1. Au$_3$AgIn in P3m1, biaxial ε$_∥$ = +1%, (0001) plane: PET-OMat-S (machine-learned potential) volume per atom 21 Å^3/atom